First-principles data

crystal; space group; case; theory; remark; result
substrate-free 1L-SnO with one adsorbed H atom; -; -; HSE06; such sites, shapes and spins missed their lab check; "Bader charge on H (q = 0) 0.56 e; net spin magnetic moment (q = -1) 0.0 μB; nearest-neighbor H–Sn distance in charge state -1 1.84 angstrom; height of hydrogen above the surface atomic plane of the 2D layer (charge state -1) 1.11 angstrom; Bader charge on H (q = -1) -0.49 e; net spin magnetic moment (q = -2) 1 μB"
zircon-type ZrSiO4; -; hydrogen on the oxygen site (H_O); r2SCAN; -; "Bader charge of the H atom in charge state +1 -0.73 e; Bader charge of the H atom in charge state -1 -0.51 e"
interstitial H in a stack of amorphous SiO2 between Ru(0001) electrodes with 1.1 more O per nm²; -; 3.2 Å inside the electrode from interface 2, 10.5×10¹³ per cm²; PBEsol; one site in one model; Bader charge on H -0.19 e
zinc-blende BAs; -; hydrogen on the arsenic site (H_As); r2SCAN; -; Bader charge of the H atom in charge state -1 -0.60 e
ZrO2; P42/nmc; interstitial hydrogen atom (H_i); r2SCAN; -; "Bader charge of the H atom in charge state +1 0.58 e; Bader charge of the H atom in charge state -1 -0.53 e"
monoclinic As2Se3; P21/c; interstitial hydrogen atom (H_i); r2SCAN+rVV10; -; "Bader charge of the H atom in charge state +1 0.01 e; Bader charge of the H atom in charge state -1 -0.24 e"
H adatom adjacent to a vacant Mo site in suspended monolayer 2H-MoTe2; -; -; HSE06; "the same atoms are lower as another defect; such sites, shapes and spins missed their lab check"; "Bader charge on H (q = +1) -0.23 e; nearest-neighbor H–Te distance in charge state 0 1.69 angstrom; height of hydrogen above the surface atomic plane of the 2D layer (charge state 0) 1.29 angstrom; Bader charge on H (q = 0) -0.24 e; nearest-neighbor H–Te distance in charge state -1 1.69 angstrom; height of hydrogen above the surface atomic plane of the 2D layer (charge state -1) 1.30 angstrom"
H_i in a supercell of m-HfO2(010) between TiN(001) electrode slabs with an added 3.7 O per nm²; -; 2.7 Å inside the electrode from interface 1, 9.4×10¹³ per cm²; HSE06; one site in one model; Bader charge on H 0.20 e
cubic La2O3; Ia-3; interstitial hydrogen atom (H_i); r2SCAN; -; "Bader charge of the H atom in charge state +1 0.55 e; Bader charge of the H atom in charge state -1 -0.65 e"
ordered Hf0.5Zr0.5O2; P-1; hydrogen on the oxygen site (H_O), an ordered alloy, on the 2i site with 1 Hf + 2 Zr + 1 O neighbours at a mean 2.20 Å; r2SCAN; this charge state isn't settled; Bader charge of the H atom in charge state -2 -0.65 e
Si; -; substitutional hydrogen impurity (H_Si); r2SCAN; may be far off, from a poor partition; "Bader charge of the H atom in charge state +1 -0.70 e; Bader charge of the H atom in charge state 0 -0.69 e; Bader charge of the H atom in charge state -1 -0.57 e"